Computed values

According to r²SCAN+rVV10, cubic In4As3P [P-43m, no. 215] (T = 600 K) has an ω at 50% κ_ph accumulation of 33 cm⁻¹ and an ω at 90% κ_ph accumulation of 69 cm⁻¹.

According to r2SCAN, SrRh2(SeO3)4 [P2/m] (at 300 K) has an ω at 50% κ_ph accumulation of 58 cm⁻¹ and an ω at 90% κ_ph accumulation of 206 cm⁻¹.

According to r2SCAN, parawollastonite (CaSiO3) [P21/c, no. 14] (T = 300 K) has an ω at 50% κ_ph accumulation of 66 cm⁻¹ and an ω at 90% κ_ph accumulation of 191 cm⁻¹.

At the r²SCAN+rVV10 level, orthorhombic HgCd2SeS2 [Cmc21, no. 36] (T = 300 K) shows an ω at 50% κ_ph accumulation of 36 cm⁻¹ and an ω at 90% κ_ph accumulation of 95 cm⁻¹.

At the r2SCAN level, trigonal Sm2O2S [P-3m1, no. 164] (T = 600 K) shows an ω at 50% κ_ph accumulation of 69 cm⁻¹ and an ω at 90% κ_ph accumulation of 148 cm⁻¹.

According to r2SCAN, rhombohedral Y6MoO12 [R-3, no. 148] (T = 600 K) has an ω at 50% κ_ph accumulation of 62 cm⁻¹ and an ω at 90% κ_ph accumulation of 216 cm⁻¹.

According to r²SCAN+rVV10, Ba3SeF3 [R-3] (at 300 K) has an ω at 50% κ_ph accumulation of 29 cm⁻¹ and an ω at 90% κ_ph accumulation of 67 cm⁻¹.

According to r2SCAN, InVO4 [Cmcm] (at 600 K) has an ω at 50% κ_ph accumulation of 56 cm⁻¹ and an ω at 90% κ_ph accumulation of 200 cm⁻¹.

At the r2SCAN level, cubic RhAsTe [P213, no. 198] (T = 600 K) shows an ω at 50% κ_ph accumulation of 71 cm⁻¹ and an ω at 90% κ_ph accumulation of 160 cm⁻¹.

At the r2SCAN level, defect chalcopyrite HgGa2S4 (T = 600 K) shows an ω at 50% κ_ph accumulation of 26 cm⁻¹ and an ω at 90% κ_ph accumulation of 98 cm⁻¹.

At the r2SCAN level, trigonal Mg2CdO3 [P-3m1, no. 164] (T = 300 K) shows an ω at 50% κ_ph accumulation of 98 cm⁻¹ and an ω at 90% κ_ph accumulation of 325 cm⁻¹.

At the r2SCAN level, orthorhombic BiScO4 [Cmmm, no. 65] (T = 600 K) shows an ω at 50% κ_ph accumulation of 82 cm⁻¹ and an ω at 90% κ_ph accumulation of 256 cm⁻¹.